Simulation summary

Compound, Case, Theory, Remark, Result
diamond cubic elemental silicon, "V_Si–S_Si, lowest-energy structure taken separately for each charge", DFT-HSE06, the spin is unsure, "lowest eigenvalue of the elastic dipole tensor in charge state 0 (positive for lattice expansion) -30.0 eV; second-largest principal component of the elastic dipole tensor for charge state 0 (positive if the defect expands the lattice) -10.4 eV; P1 in the 0 charge state (elastic dipole principal values ordered P1 ≥ P2 ≥ P3, positive for dilatation of the crystal) -2.2 eV"
HCOOH(ads) → HCOO(ads) + H(ads) on Rh(111) at a CH2CHCH2 precoverage of 3.0 nm⁻², periodic surface cell of 1.01 square nanometres, rev-vdW-DF2, this method missed its lab check on clean surfaces' barriers, "forward activation barrier from the adsorbed reactant 0.18 eV; activation barrier for the back reaction starting from separately adsorbed products 0.98 eV; change in transition-state energy from the clean surface, with both energies relative to the gas -0.10 eV"